DFT results

| Formula | Space group | System | Theory | Remark | Result |
|---|---|---|---|---|---|
| Pb$_5$Si$_4$C$_3$ | Pm, No. 6 | - | LDA | - | density of states N(E) averaged over approximately E$_F$ ± 0.4 eV 0.285 states/eV per atom |
| TiNb2WSe8 | Pmm2 | - | BEEF-vdW | - | density of states N(E) averaged over approximately E$_F$ ± 0.4 eV 0.496 states/eV per atom; spin polarisation near the Fermi level 15.20 %; maximum atom-resolved spin moment 0.436 μB |
| NbSn3S5Se3 | Cm | - | WC | - | density of states N(E) averaged over approximately E$_F$ ± 0.4 eV 0.320 states/eV per atom |
| Cu$_3$Si$_2$GeP$_6$ | C2, No. 5 | - | LDA | - | density of states N(E) averaged over approximately E$_F$ ± 0.4 eV 0.323 states/eV per atom |
| TiAlB$_4$ | P6/mmm, No. 191 | (11$\bar{2}$0)-plane biaxial strain: -3% | r²SCAN | - | density of states N(E) averaged over approximately E$_F$ ± 0.4 eV 0.178 states/eV per atom; energy difference ΔE with respect to the unstrained lattice 29.96 meV/atom; mean in-plane stress σ$_∥$ (positive = tensile) -19.77 GPa |
| TaV2Mo2Si10 | I4/mmm | - | GGA-PBEsol | - | density of states N(E) averaged over approximately E$_F$ ± 0.4 eV 0.290 states/eV per atom |
| VO | R$\bar{3}$m, No. 166 | input structure in space group R$\bar{3}$m | revTPSS | - | density of states N(E) averaged over approximately E$_F$ ± 0.4 eV 0.658 states/eV per atom |
| Co$_2$NiIr$_2$Al$_5$ | P$\bar{1}$, No. 2 | C2/m ordering | HSEsol | - | density of states N(E) averaged over approximately E$_F$ ± 0.4 eV 0.212 states/eV per atom; spin polarisation near the Fermi level 22.32 %; maximum atom-resolved spin moment 1.373 μB |
| MnPd9Au2 | P4/mmm | - | vdW-DF-cx | - | density of states N(E) averaged over approximately E$_F$ ± 0.4 eV 1.093 states/eV per atom; spin polarisation near the Fermi level 4.99 %; maximum atom-resolved spin moment 3.999 μB |
| Ni4In3Sn3 | P2/c | - | HISS | - | density of states N(E) averaged over approximately E$_F$ ± 0.4 eV 0.277 states/eV per atom |
| VCrPt$_2$ | P4/mmm, No. 123 | - | r²SCAN | doubtful: the run may have ended in a false, metastable or unconverged electronic or spin state | density of states N(E) averaged over approximately E$_F$ ± 0.4 eV 0.978 states/eV per atom; spin polarisation near the Fermi level 31.11 %; maximum atom-resolved spin moment 3.098 μB |
| Fe7Cr6 | R-3m | +2% biaxial strain in the (0001) plane | LDA | - | density of states N(E) averaged over approximately E$_F$ ± 0.4 eV 1.536 states/eV per atom; spin polarisation near the Fermi level -0.38 %; maximum atom-resolved spin moment 0.466 μB |
| Ga$_6$As$_3$Sb$_2$Bi | C2/m, No. 12 | same cell size and shape as Sc$_6$As$_3$Sb$_2$Bi | BEEF-vdW | - | density of states N(E) averaged over approximately E$_F$ ± 0.4 eV 0.509 states/eV per atom |
| Nb4MoSi3C8 | P3m1 | - | LDA | - | density of states N(E) averaged over approximately E$_F$ ± 0.4 eV 0.470 states/eV per atom |
| Ti$_3$Co$_3$RuAl | C222$_1$, No. 20 | - | r²SCAN | - | density of states N(E) averaged over approximately E$_F$ ± 0.4 eV 0.398 states/eV per atom; spin polarisation near the Fermi level 79.50 %; maximum atom-resolved spin moment 1.214 μB |
| Hf3NbO8 | Cmmm | +2% uniaxial strain along [001] | rMS-RPBEl | doubtful: a missing or small moment may come from starting with too little spin, or none | density of states N(E) averaged over approximately E$_F$ ± 0.4 eV 0.403 states/eV per atom |